First-principles data

## fluorinated alpha-Al2O3(0001) with 15.3 × 10¹⁴ bridging F atoms/cm², surface Al atom (bonded to 2 F and 3 O, and to Si of the adsorbate; 0.7 Å below the adsorbate-free surface's top heavy atom) beside reacted SiH2 (turned into FH2Si (with F from the slab, on Al)), 0.73 nm⁻² coverage
r²SCAN on r²SCAN+rVV10 geometries results
remark: other products may be lower
Bader effective charge of aluminum in the ground state: 2.40 e
atoms-in-molecules (AIM) charge on Al with the core vacancy present and its charge counted: 2.10 e

## bare, unpassivated (110) NiAl, surface Al atom (bonded to 6 Ni and 2 Al, and to C and Al of the adsorbate; 0.3 Å above the adsorbate-free surface's top heavy atom) beside intact adsorbed AlEt3, 1.08 nm⁻² coverage
r²SCAN on r²SCAN+rVV10 geometries results
Bader effective charge of aluminum in the ground state: 1.76 e
atoms-in-molecules (AIM) charge on Al with the core vacancy present and its charge counted: 0.24 e

## bare, unpassivated (110) RuAl, surface Al atom (bonded to 6 Ru and 4 Al, and to I of the adsorbate; 0.1 Å below the adsorbate-free surface's top heavy atom; one of 2 alike) beside intact adsorbed SiI4, 1.00 nm⁻² coverage
r²SCAN on r²SCAN+rVV10 geometries results
remark: at best metastable, as a reacted form is lower
Bader effective charge of aluminum in the ground state: 1.85 e
atoms-in-molecules (AIM) charge on Al with the core vacancy present and its charge counted: 0.41 e

## AlN(0001) with 75% NH2 and 25% NH3 on the top-layer Al sites, surface Al atom (bonded to 3 N, and to Cl of the adsorbate; 1.9 Å below the adsorbate-free surface's top heavy atom) beside reacted Si2Cl6 (split into Cl5H2NSi2 (with NH2 from the slab, with no bond to the surface) and Cl (on Al)), 1.00 nm⁻² coverage
r²SCAN on r²SCAN+rVV10 geometries results
remark: the slab has an unscreened polarization field; other products may be lower
Bader effective charge of aluminum in the ground state: 2.39 e
atoms-in-molecules (AIM) charge on Al with the core vacancy present and its charge counted: 2.64 e

## bare Al(111), surface Al atom (bonded to 6 Al, and to N of the adsorbate; 0.5 Å above the adsorbate-free surface's top heavy atom) beside the adsorbed product of the step Hf(NMe2)4 → Hf(NMe2)3* + NMe2*, coverage 0.91 per nm²
r²SCAN on r²SCAN+rVV10 geometries results
remark: the product may have lower forms
Bader effective charge of aluminum in the ground state: 0.74 e
atoms-in-molecules (AIM) charge on Al with the core vacancy present and its charge counted: -0.41 e

## bare, unpassivated (100) TiN, Al atom (bonded to 3 C, and to N of the surface) of intact adsorbed AlMe3, 0.86 nm⁻² coverage
r²SCAN on r²SCAN+rVV10 geometries results
Bader effective charge of aluminum in the ground state: 2.31 e
atoms-in-molecules (AIM) charge on Al with the core vacancy present and its charge counted: 2.37 e
Bader electrons gained by the adsorbate upon core-hole creation (overestimates the charge transfer): 0.47

## AlAs (aluminum arsenide), V_As defect, charge state +3
r2SCAN meta-GGA results
mean Bader charge per atom for 4 Al atoms lying 3.1 Å from the defect center: 1.89 e
mean Bader charge per atom for 12 As atoms lying 4.1 Å from the defect center: -1.99 e